At the r2SCAN level, a Ga atom (bonded to 5 O; 3.52 Å from the defect) at an O vacancy holding one H (charge -1; as H on metal; the missing O was bonded to 2 In and 2 Ga; nearest metals Ga at 1.9 Å, In at 2.1 Å, In at 2.2 Å, Ga at 2.3 Å and Ga at 3.6 Å) in amorphous oxide of In and Ga in the atomic ratio 1:1 (remark: such values missed their lab check; a learned potential made the glass; metals trap two of the electrons, and in HSE06 such forms are almost never as stable as charge +1) shows a C_Q(⁷¹Ga) of -16.6 MHz and a quadrupole asymmetry parameter η of 0.76.
At the harmonic transition-state theory on optB88-vdW//rev-vdW-DF2 level, Si3H8* + Cl* → SiH3SiH2SiH2* + HCl* at the Si-terminated (10-12) facet of NbSi2 with 9.1 Cl per nm² already preadsorbed (periodic surface cell of 1.53 square nanometres) (remark: the same calculation in rev-vdW-DF2 missed its lab check on clean surfaces' barriers; the surface itself rearranges; the layer rearranges into a lower form than its reference; the layer rearranges into a higher form than its reference, and a lower one may exist; the layer has a lower arrangement that the search missed; the barrier may be too high, as the path starts above the reactants' lowest state; the search may have missed a lower arrangement of the layer; may include a further rebuilding of the surface) shows a lg(k_rev/s⁻¹) at 300 °C, site-normalised, unit coverages of -6.5.
At the r²SCAN+rVV10 level, rock-salt ZnO doped with 8.33 at.% Co (cation basis) (zero pressure, one Zn44Co4O48 SQS) shows an ECN of Zn of 6.0, a mean Zn bond length of 2.126 Å, an ECN of Co of 6.0, a mean Co bond length of 2.125 Å, an ECN of O of 6.0 and a mean O bond length of 2.126 Å.
According to RPBE on r²SCAN+rVV10 geometries, 1H-MoTe2 monolayer, free-standing, with one top-side Te point vacancy and one Sr atom (remark: not checked against measurements; from below, a trap on the path costs more to leave; assumes that the spin changes freely) has an activation energy for passing through the sheet from above, starting from the landing site of 4.52 eV and an energy barrier for penetration through the sheet from below, measured from the landing site of 2.67 eV.